Relaxed structures from a DFT study of In on Ge's site next to a vacancy of Ge in Ge (Fd-3m)

They can include metastable forms and reference structures, such as a clean host or a free molecule. Learned potentials proposed many of the starting structures, and made any amorphous part.

A periodic cell (Ge254In, charge -1), relaxed in r2SCAN:
255
Lattice="-11.352 11.352 11.352 11.352 -11.352 11.352 11.352 11.352 -11.352" pbc="T T T"
Ge 11.344 11.356 -8.521
Ge 9.927 9.935 -7.1
Ge 14.188 5.676 -5.673
Ge 5.676 8.496 -5.666
Ge 11.351 8.514 -5.68
Ge 8.516 11.348 -5.676
Ge 7.092 4.257 -4.259
Ge 9.932 7.096 -4.259
Ge 7.092 9.931 -4.259
Ge 12.776 4.254 -4.248
Ge 4.255 7.085 -4.248
Ge 2.833 2.834 -2.835
Ge 19.817 2.834 -2.79
Ge 14.196 2.852 -2.809
Ge 5.676 5.668 -2.83
Ge 11.354 5.676 -2.835
Ge 2.835 8.499 -2.826
Ge 8.514 8.512 -2.836
Ge 5.67 11.354 -2.847
Ge 8.514 14.186 -2.838
Ge 5.671 17.024 -2.844
Ge 7.097 1.415 -1.415
Ge 12.768 1.414 -1.404
Ge 4.255 4.25 -1.413
Ge 9.931 4.259 -1.419
Ge 15.647 4.283 -1.417
Ge 1.418 7.085 -1.409
Ge 7.096 7.094 -1.415
Ge 12.769 7.111 -1.428
Ge 4.258 9.932 -1.422
Ge 9.931 9.934 -1.416
Ge 7.09 12.767 -1.422
Ge 4.249 15.604 -1.427
Ge 18.346 1.48 -1.319
Ge 8.523 0.003 0.006
Ge 19.815 0.023 0.016
Ge 5.679 2.837 0.004
Ge 11.368 2.847 -0.001
Ge 2.837 5.668 0.008
Ge 8.519 5.672 0.004
Ge 14.185 5.676 -0.028
Ge 0.008 8.523 0
Ge 5.676 8.513 0.002
Ge 11.354 8.511 0.001
Ge 2.84 11.357 -0.004
Ge 8.512 11.352 0.001
Ge 5.672 14.19 -0.004
Ge 2.833 17.029 -0.006
Ge 14.179 0.128 0.16
Ge 16.854 2.836 0.171
Ge 7.098 -1.419 1.418
Ge 12.745 -1.418 1.418
Ge 4.257 1.417 1.415
Ge 9.964 1.406 1.425
Ge 21.263 1.425 1.425
Ge 12.94 4.125 1.412
Ge 1.414 4.251 1.422
Ge 7.102 4.252 1.427
Ge -1.408 7.108 1.417
Ge 4.259 7.092 1.422
Ge 9.979 7.051 1.422
Ge 15.618 7.082 1.407
Ge 1.426 9.939 1.419
Ge 7.109 9.917 1.422
Ge 12.772 9.929 1.426
Ge -1.417 12.774 1.415
Ge 4.26 12.769 1.419
Ge 9.932 12.768 1.423
Ge 1.41 15.616 1.416
Ge 7.09 15.603 1.42
Ge 4.253 18.445 1.417
Ge 1.412 21.283 1.414
Ge 18.349 -1.327 1.462
In 14.902 2.122 2.123
Ge 2.835 -2.836 2.835
Ge 14.181 -2.825 2.85
Ge 19.819 -2.796 2.834
Ge 5.68 0.005 2.835
Ge 16.861 0.131 2.848
Ge 2.837 2.839 2.842
Ge 8.535 2.83 2.832
Ge 19.836 2.85 2.832
Ge 11.449 5.582 2.795
Ge -0.003 5.676 2.839
Ge 5.682 5.677 2.843
Ge -2.831 8.521 2.835
Ge 2.841 8.516 2.84
Ge 8.541 8.487 2.839
Ge 14.198 8.497 2.83
Ge 5.684 11.344 2.841
Ge 11.349 11.347 2.844
Ge 0.004 11.357 2.836
Ge 2.833 14.191 2.838
Ge 8.511 14.186 2.841
Ge -0.016 17.043 2.835
Ge 5.667 17.021 2.838
Ge 11.358 -0.022 2.878
Ge 12.949 1.426 4.083
Ge 15.618 4.126 4.092
Ge 4.257 -1.412 4.249
Ge 9.983 4.233 4.241
Ge 12.786 7.059 4.24
Ge 12.769 -4.255 4.259
Ge 18.444 -4.256 4.256
Ge 9.916 -1.433 4.259
Ge 15.613 -1.42 4.286
Ge 1.415 1.418 4.254
Ge 7.104 1.423 4.254
Ge 18.433 1.41 4.26
Ge -1.429 4.253 4.251
Ge 4.26 4.264 4.265
Ge -4.25 7.109 4.258
Ge 1.421 7.095 4.257
Ge 7.108 7.089 4.265
Ge -1.413 9.939 4.258
Ge 4.261 9.931 4.263
Ge 9.934 9.924 4.266
Ge 1.421 12.77 4.26
Ge 7.094 12.767 4.264
Ge -1.418 15.609 4.255
Ge 4.253 15.603 4.261
Ge 1.418 18.447 4.255
Ge 11.452 2.775 5.575
Ge 14.23 5.582 5.579
Ge 14.187 -5.679 5.677
Ge 5.676 -2.829 5.667
Ge 11.346 -2.842 5.682
Ge 2.839 0.006 5.671
Ge 8.517 -0.001 5.676
Ge 14.15 -0.025 5.672
Ge -0.003 2.84 5.672
Ge 5.683 2.842 5.676
Ge 17.03 2.842 5.661
Ge -2.841 5.675 5.673
Ge 2.841 5.691 5.691
Ge 8.545 5.659 5.659
Ge 0.003 8.514 5.677
Ge 5.684 8.518 5.688
Ge 11.363 8.49 5.663
Ge 8.508 11.346 5.691
Ge -2.841 11.351 5.674
Ge 2.845 11.356 5.683
Ge 0.003 14.193 5.679
Ge 5.672 14.185 5.685
Ge -2.837 17.026 5.673
Ge 9.98 1.423 7.048
Ge 12.785 4.232 7.045
Ge 15.605 7.051 7.049
Ge 7.095 -7.094 7.098
Ge 9.931 -4.261 7.097
Ge 4.259 -4.243 7.083
Ge 1.418 -1.412 7.088
Ge 7.095 -1.414 7.094
Ge 12.769 -1.434 7.113
Ge -1.418 1.421 7.096
Ge 4.26 1.422 7.092
Ge 15.602 1.404 7.066
Ge -4.259 4.259 7.097
Ge 1.42 4.256 7.094
Ge 7.11 4.262 7.09
Ge -1.418 7.096 7.096
Ge 4.258 7.121 7.122
Ge 9.935 7.092 7.092
Ge -4.26 9.934 7.097
Ge 1.423 9.936 7.1
Ge 7.079 9.948 7.125
Ge 12.76 9.924 7.093
Ge -1.42 12.774 7.094
Ge 4.25 12.778 7.115
Ge 9.903 12.775 7.124
Ge 5.678 -5.661 8.495
Ge 11.351 -5.682 8.515
Ge 2.839 -2.83 8.505
Ge 8.515 -2.834 8.512
Ge 0.002 -0.001 8.516
Ge 5.677 0.002 8.513
Ge 11.351 -0.002 8.511
Ge 2.841 2.84 8.514
Ge 8.542 2.832 8.486
Ge 14.196 2.83 8.493
Ge 0.002 5.674 8.513
Ge 5.685 5.685 8.515
Ge 11.367 5.659 8.483
Ge -2.84 8.512 8.513
Ge 8.511 8.516 8.516
Ge 14.187 8.486 8.486
Ge 0 11.349 8.512
Ge 11.336 11.346 8.52
Ge -5.678 11.351 8.516
Ge -2.839 14.187 8.513
Ge 2.84 8.556 8.559
Ge 5.66 11.375 8.562
Ge 9.929 -7.095 9.933
Ge 7.1 -4.253 9.927
Ge 4.259 -1.417 9.932
Ge 9.934 -1.414 9.933
Ge 1.422 1.421 9.935
Ge 7.11 1.422 9.917
Ge 12.774 1.423 9.924
Ge -1.418 4.257 9.935
Ge 4.262 4.261 9.931
Ge 9.938 4.261 9.918
Ge -4.261 7.094 9.932
Ge 1.42 7.097 9.936
Ge 7.083 7.118 9.945
Ge 12.761 7.089 9.92
Ge -7.099 9.916 9.918
Ge -1.417 9.933 9.936
Ge 9.901 9.949 9.949
Ge 4.215 10.024 10.028
Ge 8.531 -5.662 11.349
Ge 5.678 -2.84 11.35
Ge 5.684 2.838 11.343
Ge 11.352 2.842 11.345
Ge 8.512 5.684 11.342
Ge 11.338 8.518 11.343
Ge -8.518 11.343 11.344
Ge 11.342 -8.519 11.355
Ge 2.838 -0.004 11.355
Ge 8.514 0.003 11.351
Ge 0.001 2.835 11.355
Ge -2.845 5.669 11.351
Ge 2.844 5.679 11.354
Ge -5.679 8.514 11.352
Ge -0.008 8.499 11.351
Ge 5.659 8.549 11.369
Ge 7.092 -7.072 12.732
Ge 7.095 -1.417 12.768
Ge 4.259 1.421 12.769
Ge 1.421 4.26 12.771
Ge 7.097 4.261 12.765
Ge -1.427 7.087 12.773
Ge 4.248 7.11 12.779
Ge 9.905 7.121 12.769
Ge 5.701 -5.677 14.19
Ge 5.673 -0.004 14.19
Ge 2.834 2.835 14.193
Ge 8.514 2.84 14.186
Ge -0.001 5.674 14.193
Ge 5.673 5.679 14.184
Ge -2.849 8.501 14.192
Ge 4.249 -1.423 15.607
Ge 1.409 1.418 15.618
Ge 7.093 1.421 15.606
Ge -1.42 4.254 15.61
Ge 4.256 4.26 15.606
Ge -4.266 7.086 15.609
Ge 5.673 -2.841 17.025
Ge 2.831 -0.005 17.031
Ge -0.017 2.834 17.044
Ge 5.672 2.835 17.026
Ge -2.839 5.671 17.028
Ge 4.252 1.417 18.448
Ge 1.417 4.254 18.448
Ge 1.411 1.414 21.285

A periodic cell (Ge254In, net moment 1 μB), relaxed in r2SCAN:
255
Lattice="-11.352 11.352 11.352 11.352 -11.352 11.352 11.352 11.352 -11.352" pbc="T T T"
Ge 11.345 11.356 -8.519
Ge 9.929 9.935 -7.099
Ge 7.088 12.756 -7.085
Ge 14.188 5.678 -5.679
Ge 5.682 8.497 -5.664
Ge 11.352 8.514 -5.68
Ge 8.521 11.344 -5.669
Ge 5.687 14.185 -5.682
Ge 12.771 4.259 -4.257
Ge 18.445 4.256 -4.255
Ge 9.93 7.098 -4.261
Ge 7.095 9.931 -4.254
Ge 4.254 7.086 -4.248
Ge 2.834 2.834 -2.835
Ge 19.82 2.837 -2.795
Ge 14.189 2.852 -2.824
Ge 5.677 5.669 -2.83
Ge 11.351 5.678 -2.84
Ge 2.839 8.504 -2.829
Ge 8.516 8.511 -2.833
Ge 5.675 11.35 -2.838
Ge 8.515 14.185 -2.836
Ge 5.67 17.024 -2.841
Ge 7.094 1.417 -1.418
Ge 12.759 1.424 -1.413
Ge 4.254 4.251 -1.414
Ge 9.925 4.265 -1.425
Ge 15.626 4.283 -1.42
Ge 1.417 7.087 -1.411
Ge 7.094 7.095 -1.415
Ge 12.764 7.112 -1.431
Ge 4.258 9.931 -1.416
Ge 9.932 9.935 -1.416
Ge 1.421 12.776 -1.423
Ge 7.093 12.768 -1.416
Ge 4.249 15.605 -1.421
Ge 18.352 1.464 -1.327
Ge 8.517 0.003 0.003
Ge 19.821 0.019 0.018
Ge 5.678 2.837 0.004
Ge 11.358 2.853 -0.01
Ge 2.839 5.671 0.006
Ge 8.517 5.674 0.004
Ge 14.177 5.678 -0.026
Ge 0.005 8.519 -0.002
Ge 5.677 8.513 0.005
Ge 11.354 8.513 0.002
Ge 2.839 11.355 -0.002
Ge 8.514 11.35 0.004
Ge 5.674 14.191 -0.002
Ge 2.832 17.03 -0.004
Ge 14.173 0.128 0.133
Ge 16.868 2.843 0.142
Ge 7.095 -1.418 1.418
Ge 12.756 -1.415 1.425
Ge 4.256 1.416 1.416
Ge 9.955 1.414 1.417
Ge 21.268 1.425 1.425
Ge 12.929 4.12 1.413
Ge 1.416 4.253 1.42
Ge 7.101 4.253 1.425
Ge -1.414 7.101 1.421
Ge 4.26 7.092 1.423
Ge 9.978 7.052 1.42
Ge 15.612 7.084 1.405
Ge 1.424 9.936 1.421
Ge 7.111 9.916 1.423
Ge 4.26 12.768 1.421
Ge 9.933 12.768 1.423
Ge 1.409 15.618 1.417
Ge 7.093 15.605 1.423
Ge 4.252 18.446 1.417
Ge 1.412 21.284 1.415
Ge 18.352 -1.327 1.462
In 14.899 2.128 2.128
Ge 2.834 -2.835 2.834
Ge 19.82 -2.795 2.837
Ge 5.678 0.004 2.837
Ge 16.869 0.137 2.845
Ge 2.838 2.841 2.841
Ge 8.53 2.832 2.833
Ge 19.843 2.843 2.84
Ge 11.446 5.584 2.796
Ge 0 5.675 2.84
Ge 5.682 5.677 2.843
Ge 2.842 8.515 2.84
Ge 8.542 8.486 2.839
Ge 14.196 8.5 2.831
Ge 5.685 11.343 2.84
Ge 11.35 11.347 2.843
Ge 0.001 11.356 2.834
Ge 2.834 14.193 2.836
Ge 8.512 14.186 2.841
Ge -0.017 17.045 2.834
Ge 5.67 17.025 2.836
Ge 14.186 -2.827 2.852
Ge 11.356 -0.013 2.857
Ge 12.93 1.414 4.115
Ge 15.625 4.129 4.124
Ge 9.977 4.239 4.24
Ge 12.784 7.061 4.239
Ge 12.77 -4.258 4.26
Ge 18.444 -4.255 4.256
Ge 4.255 -1.414 4.251
Ge 9.923 -1.428 4.265
Ge 15.621 -1.42 4.283
Ge 1.416 1.42 4.254
Ge 7.101 1.424 4.253
Ge -1.423 4.254 4.254
Ge 4.261 4.265 4.266
Ge -4.253 7.104 4.264
Ge 1.423 7.095 4.258
Ge 7.108 7.09 4.263
Ge -1.416 9.937 4.259
Ge 4.262 9.931 4.262
Ge 9.936 9.922 4.264
Ge 1.42 12.771 4.259
Ge 7.096 12.766 4.263
Ge -1.42 15.611 4.253
Ge 4.255 15.606 4.26
Ge 1.417 18.448 4.253
Ge 11.446 2.793 5.584
Ge 14.221 5.587 5.587
Ge 14.188 -5.679 5.678
Ge 5.677 -2.83 5.668
Ge 11.35 -2.841 5.679
Ge 2.84 0.006 5.672
Ge 8.517 0.003 5.674
Ge 14.172 -0.025 5.678
Ge 0 2.84 5.675
Ge 5.682 2.842 5.677
Ge -2.839 5.673 5.673
Ge 2.841 5.692 5.692
Ge 8.542 5.662 5.662
Ge 0.002 8.513 5.674
Ge 5.684 8.517 5.686
Ge 11.362 8.491 5.664
Ge 8.51 11.346 5.688
Ge -2.842 11.35 5.673
Ge 2.845 11.356 5.678
Ge 0.001 14.193 5.673
Ge 5.673 14.185 5.68
Ge -2.838 17.026 5.673
Ge 9.93 -4.262 7.098
Ge 4.255 -4.247 7.086
Ge 1.417 -1.412 7.087
Ge 7.094 -1.415 7.095
Ge 12.764 -1.432 7.113
Ge -1.415 1.421 7.099
Ge 4.26 1.423 7.092
Ge 9.978 1.42 7.052
Ge 15.609 1.405 7.082
Ge 12.784 4.238 7.059
Ge -4.254 4.264 7.103
Ge 1.423 4.258 7.095
Ge 7.108 4.263 7.09
Ge -1.416 7.098 7.098
Ge 4.261 7.122 7.122
Ge 9.935 7.093 7.093
Ge 15.608 7.054 7.053
Ge -4.26 9.935 7.096
Ge 1.424 9.937 7.098
Ge 7.083 9.945 7.119
Ge 12.761 9.924 7.092
Ge -1.421 12.777 7.093
Ge 4.251 12.778 7.11
Ge 9.904 12.771 7.123
Ge -4.262 15.611 7.091
Ge 5.682 -5.663 8.497
Ge 11.352 -5.68 8.515
Ge 2.84 -2.829 8.505
Ge 8.516 -2.833 8.511
Ge 0.004 -0.002 8.518
Ge 5.677 0.004 8.513
Ge 11.353 0.001 8.513
Ge 2.842 2.84 8.515
Ge 8.542 2.838 8.486
Ge 14.195 2.831 8.499
Ge 0.002 5.674 8.513
Ge 5.685 5.686 8.517
Ge 11.363 5.664 8.49
Ge -2.842 8.511 8.512
Ge 8.511 8.516 8.516
Ge 14.185 8.487 8.487
Ge -0.004 11.345 8.506
Ge 11.338 11.346 8.52
Ge -5.681 11.351 8.514
Ge -2.843 14.188 8.51
Ge 2.838 8.556 8.556
Ge 5.662 11.371 8.55
Ge 9.929 -7.098 9.935
Ge 7.096 -4.253 9.93
Ge 4.258 -1.416 9.931
Ge 9.932 -1.415 9.935
Ge 1.423 1.422 9.935
Ge 7.111 1.423 9.916
Ge -1.416 4.259 9.937
Ge 4.263 4.261 9.931
Ge 9.936 4.263 9.922
Ge -4.26 7.096 9.935
Ge 1.424 7.098 9.937
Ge 7.084 7.118 9.945
Ge 12.762 7.092 9.923
Ge -7.099 9.917 9.917
Ge -1.419 9.936 9.936
Ge 9.904 9.947 9.947
Ge 4.225 10.022 10.023
Ge 8.524 -5.667 11.344
Ge 5.676 -2.837 11.349
Ge 5.685 2.84 11.343
Ge 11.35 2.843 11.347
Ge 8.51 5.687 11.345
Ge -0.005 8.505 11.346
Ge 11.338 8.52 11.346
Ge -8.518 11.344 11.344
Ge 11.345 -8.519 11.356
Ge 2.839 -0.002 11.355
Ge 8.514 0.004 11.35
Ge 0.001 2.834 11.355
Ge -2.842 5.672 11.35
Ge 2.845 5.678 11.356
Ge -5.681 8.514 11.351
Ge 5.662 8.549 11.37
Ge 7.09 -7.082 12.752
Ge 1.421 -1.422 12.776
Ge 7.094 -1.416 12.768
Ge 4.26 1.422 12.768
Ge 9.934 1.423 12.768
Ge 1.42 4.259 12.771
Ge 7.096 4.262 12.766
Ge -1.422 7.092 12.777
Ge 4.25 7.109 12.778
Ge 9.904 7.123 12.771
Ge 5.69 -5.68 14.184
Ge 8.516 -2.835 14.185
Ge 5.674 -0.002 14.191
Ge 2.834 2.835 14.193
Ge 8.513 2.841 14.186
Ge 0 5.673 14.193
Ge 5.673 5.679 14.185
Ge -2.844 8.508 14.188
Ge 4.25 -1.421 15.606
Ge 1.409 1.417 15.618
Ge 7.093 1.423 15.606
Ge -1.42 4.253 15.611
Ge 4.255 4.259 15.606
Ge -4.263 7.09 15.611
Ge 5.67 -2.841 17.024
Ge 2.832 -0.004 17.03
Ge -0.017 2.834 17.045
Ge 5.671 2.835 17.026
Ge -2.838 5.673 17.026
Ge 4.252 1.417 18.446
Ge 1.417 4.253 18.449
Ge 1.412 1.415 21.285

A periodic cell (Ge254In, charge -1, net moment 2 μB), relaxed in r2SCAN:
255
Lattice="-11.352 11.352 11.352 11.352 -11.352 11.352 11.352 11.352 -11.352" pbc="T T T"
Ge 14.186 8.515 -8.517
Ge 11.344 11.355 -8.52
Ge 12.769 7.095 -7.097
Ge 9.928 9.935 -7.096
Ge 7.089 12.756 -7.075
Ge 14.186 5.675 -5.675
Ge 5.677 8.502 -5.667
Ge 11.351 8.514 -5.679
Ge 8.524 11.35 -5.667
Ge 5.693 14.205 -5.68
Ge 12.772 4.255 -4.251
Ge 18.444 4.256 -4.253
Ge 9.931 7.096 -4.259
Ge 7.095 9.932 -4.257
Ge 4.255 7.088 -4.249
Ge 2.834 2.834 -2.836
Ge 14.182 2.844 -2.815
Ge 19.818 2.835 -2.791
Ge 5.675 5.67 -2.832
Ge 11.349 5.677 -2.838
Ge 2.838 8.507 -2.831
Ge 8.514 8.513 -2.835
Ge 5.673 11.354 -2.843
Ge 5.673 17.026 -2.841
Ge 7.094 1.416 -1.418
Ge 4.254 4.251 -1.414
Ge 9.92 4.259 -1.427
Ge 15.622 4.276 -1.414
Ge 1.417 7.089 -1.413
Ge 7.094 7.094 -1.415
Ge 12.767 7.106 -1.427
Ge 4.258 9.933 -1.419
Ge 9.932 9.933 -1.415
Ge 7.093 12.768 -1.419
Ge 4.25 15.605 -1.425
Ge 18.349 1.467 -1.322
Ge 8.519 0.002 0.002
Ge 19.82 0.019 0.02
Ge 5.678 2.837 0.004
Ge 11.355 2.853 -0.018
Ge 2.838 5.672 0.006
Ge 8.516 5.674 0.002
Ge 14.174 5.672 -0.018
Ge 0.005 8.52 0
Ge 5.676 8.514 0.003
Ge 11.353 8.51 0.002
Ge 2.838 11.355 -0.003
Ge 8.513 11.351 0.003
Ge 5.671 14.189 -0.003
Ge 2.832 17.029 -0.006
Ge 14.179 0.154 0.155
Ge 16.873 2.848 0.155
Ge 7.094 -1.419 1.417
Ge 4.255 1.416 1.416
Ge 9.954 1.413 1.413
Ge 21.265 1.427 1.427
Ge 12.925 4.102 1.412
Ge 1.414 4.253 1.42
Ge 7.101 4.253 1.425
Ge 9.978 7.049 1.422
Ge -1.413 7.103 1.42
Ge 4.259 7.093 1.423
Ge 15.614 7.073 1.413
Ge 1.424 9.937 1.421
Ge 7.11 9.917 1.423
Ge 12.773 9.926 1.425
Ge -1.419 12.775 1.416
Ge 4.259 12.768 1.42
Ge 9.933 12.768 1.423
Ge 1.409 15.617 1.417
Ge 7.089 15.603 1.421
Ge 4.252 18.445 1.416
Ge 1.412 21.284 1.414
Ge 18.349 -1.322 1.467
In 14.9 2.126 2.126
Ge 14.182 -2.815 2.845
Ge 19.818 -2.791 2.836
Ge 5.678 0.003 2.837
Ge 16.872 0.154 2.848
Ge 2.838 2.841 2.841
Ge 8.531 2.831 2.831
Ge 19.842 2.845 2.845
Ge 11.447 5.579 2.791
Ge -0.002 5.675 2.841
Ge 5.681 5.677 2.843
Ge -2.832 8.521 2.837
Ge 2.841 8.515 2.841
Ge 8.542 8.485 2.838
Ge 14.196 8.495 2.831
Ge 5.684 11.343 2.841
Ge 11.35 11.346 2.843
Ge 0.003 11.358 2.837
Ge 2.834 14.193 2.837
Ge 8.511 14.186 2.841
Ge -0.017 17.044 2.834
Ge 5.669 17.024 2.837
Ge 11.355 -0.018 2.853
Ge 12.926 1.411 4.102
Ge 15.615 4.101 4.102
Ge 9.977 4.238 4.238
Ge 12.789 7.05 4.239
Ge 12.772 -4.251 4.256
Ge 18.444 -4.253 4.256
Ge 4.254 -1.415 4.252
Ge 9.92 -1.427 4.26
Ge 15.622 -1.415 4.276
Ge 1.414 1.42 4.254
Ge 7.101 1.425 4.254
Ge -1.426 4.255 4.256
Ge 4.258 4.266 4.266
Ge -4.25 7.106 4.26
Ge 1.42 7.095 4.258
Ge 7.107 7.091 4.265
Ge -1.414 9.939 4.258
Ge 4.261 9.932 4.264
Ge 9.936 9.92 4.265
Ge 1.421 12.772 4.261
Ge 7.095 12.766 4.264
Ge -1.42 15.61 4.255
Ge 4.255 15.605 4.261
Ge 11.448 2.79 5.58
Ge 14.237 5.579 5.58
Ge 14.186 -5.676 5.676
Ge 5.675 -2.832 5.67
Ge 11.349 -2.838 5.678
Ge 2.838 0.006 5.672
Ge 8.517 0.001 5.674
Ge 14.174 -0.018 5.672
Ge -0.002 2.841 5.676
Ge 5.681 2.843 5.677
Ge -2.839 5.677 5.678
Ge 2.841 5.692 5.693
Ge 8.542 5.661 5.662
Ge 0.003 8.514 5.677
Ge 5.683 8.518 5.689
Ge 11.366 8.485 5.662
Ge 8.509 11.344 5.689
Ge -2.845 11.352 5.67
Ge 2.843 11.355 5.683
Ge -0.001 14.193 5.677
Ge 5.671 14.184 5.683
Ge -2.84 17.028 5.672
Ge 9.978 1.422 7.049
Ge 15.605 7.049 7.049
Ge 12.769 -7.098 7.095
Ge 9.931 -4.26 7.097
Ge 4.255 -4.249 7.089
Ge 1.417 -1.413 7.09
Ge 7.094 -1.415 7.095
Ge 12.767 -1.427 7.107
Ge -1.413 1.42 7.103
Ge 4.259 1.423 7.094
Ge 15.614 1.413 7.073
Ge 12.789 4.238 7.051
Ge -4.25 4.259 7.107
Ge 1.42 4.258 7.095
Ge 7.107 4.265 7.091
Ge -1.417 7.096 7.097
Ge 4.255 7.124 7.124
Ge 9.934 7.092 7.093
Ge -4.262 9.933 7.095
Ge 1.419 9.935 7.099
Ge 7.079 9.948 7.124
Ge 12.762 9.92 7.091
Ge -1.428 12.772 7.089
Ge 4.248 12.779 7.114
Ge 9.903 12.772 7.124
Ge -4.264 15.609 7.09
Ge 5.677 -5.668 8.503
Ge 11.351 -5.68 8.515
Ge 2.838 -2.831 8.507
Ge 8.514 -2.835 8.513
Ge 0.005 0 8.52
Ge 5.676 0.002 8.514
Ge 11.353 0.001 8.511
Ge -2.832 2.837 8.521
Ge 2.841 2.841 8.516
Ge 8.542 2.837 8.486
Ge 14.196 2.831 8.496
Ge 0.003 5.676 8.515
Ge 5.683 5.689 8.518
Ge 11.366 5.661 8.486
Ge -2.842 8.513 8.513
Ge 8.51 8.517 8.517
Ge 14.19 8.485 8.486
Ge -0.009 11.35 8.503
Ge 11.338 11.344 8.519
Ge -5.679 11.351 8.514
Ge -2.846 14.189 8.507
Ge 2.84 8.561 8.561
Ge 5.656 11.371 8.559
Ge 9.928 -7.096 9.936
Ge 7.095 -4.257 9.932
Ge 4.258 -1.419 9.934
Ge 9.932 -1.415 9.933
Ge 1.424 1.42 9.938
Ge 7.11 1.423 9.917
Ge 12.773 1.425 9.927
Ge -1.414 4.258 9.939
Ge 4.261 4.263 9.932
Ge 9.936 4.265 9.921
Ge -4.262 7.094 9.933
Ge 1.419 7.099 9.936
Ge 7.079 7.124 9.949
Ge 12.762 7.091 9.921
Ge -7.1 9.917 9.917
Ge -1.42 9.932 9.932
Ge 9.903 9.948 9.949
Ge 1.399 12.756 9.938
Ge 4.208 10.03 10.03
Ge 5.684 2.84 11.344
Ge 11.35 2.843 11.346
Ge 8.509 5.689 11.345
Ge 11.338 8.518 11.345
Ge -8.517 11.343 11.344
Ge 11.344 -8.52 11.356
Ge 8.525 -5.668 11.35
Ge 5.673 -2.844 11.354
Ge 2.838 -0.003 11.356
Ge 8.513 0.002 11.351
Ge 0.003 2.837 11.358
Ge -2.845 5.67 11.352
Ge 2.843 5.683 11.356
Ge -5.679 8.514 11.351
Ge -0.009 8.502 11.35
Ge 5.656 8.559 11.372
Ge 7.089 -7.076 12.757
Ge 7.093 -1.419 12.769
Ge 4.259 1.42 12.768
Ge 1.421 4.26 12.772
Ge 7.095 4.263 12.766
Ge -1.428 7.088 12.773
Ge 4.248 7.114 12.779
Ge 9.903 7.124 12.772
Ge 1.399 9.937 12.757
Ge 5.693 -5.68 14.205
Ge 5.671 -0.003 14.189
Ge 2.834 2.837 14.193
Ge 8.511 2.841 14.186
Ge -0.001 5.676 14.193
Ge 5.671 5.683 14.184
Ge -2.846 8.507 14.189
Ge 4.25 -1.426 15.606
Ge 1.409 1.417 15.618
Ge 7.09 1.42 15.604
Ge -1.42 4.255 15.61
Ge 4.255 4.26 15.606
Ge -4.264 7.089 15.61
Ge 5.674 -2.842 17.026
Ge 2.832 -0.006 17.029
Ge -0.017 2.834 17.045
Ge 5.669 2.837 17.024
Ge -2.84 5.672 17.029
Ge 4.252 1.416 18.446
Ge 1.412 1.414 21.284
